Calculated properties

formula; symmetry; case; method; remark; result
GexRu1−xTe (x = 0.933); R3m; random substitutional alloy; r²SCAN+rVV10; -; "mixing energy 5.9 meV/atom; interaction parameter 0.188 eV per shared site; density 6.38 g/cm³; volume above Vegard's law -1.3 %"
SrZrGe2O7 (11-1); C2; top layer O, then O, Ge (out of GeO) and Sr and, on the other side, top layer O (out of GeO), then GeO; DFT-r2SCAN; -; "mean surface energy 1.36 J/m²; mean tensile surface stress averaged over directions 2.9 N/m"
ordered Mg0.5Hg0.5SiP2; I-4; P vacancy (V_P); DD-RSH-CAM; further charges may be stable; "transition level above valence band (+3/+1) 0.41 eV; transition level below conduction band (+3/+1) 1.82 eV; transition level above valence band (+1/0) 0.92 eV; transition level below conduction band (+1/0) 1.31 eV; transition level above valence band (0/-1) 1.08 eV; transition level below conduction band (0/-1) 1.15 eV"
RbH2PO3; P21/c; Sr at the Rb position (Sr_Rb), site 4e at 0.05 0.02 0.23, in equilibrium with the phases into which the crystal would decompose; r²SCAN with HSE06 band edges; -; formation energy with Fermi level in mid gap 0.91 eV